clean Cu(111) vs. SiOCH modelled as methylated a-SiO2 with 2.8 Si-CH3/nm² and 1.4 OH/nm², initial uptake of bis(ethylcyclopentadienyl)ruthenium after the inhibitor aniline (100 Pa; a layer with a one-molecule gap in each cell wherever it stays), precursor gas at 10 Pa; transition-state theory on r2SCAN+rVV10 (no better than guessing on published processes) (remark: this method missed its lab check on sticking probabilities; first steps on ideal surfaces, not a film's selectivity; one patch of a glass that a learned potential made; the limits are for a further step that takes 1 s or no time; the slab may have a lower form; this approach missed its lab check on selectivity; uptake on Cu(111) is rough; uptake on SiOCH is rough); lower limit of log_10[R_uptake(Cu(111))/R_uptake(SiOCH)] at 150 °C -2.9; maximum log10 ratio of uptake rates, Cu(111) over SiOCH, at 150 °C (upper bound) 1.1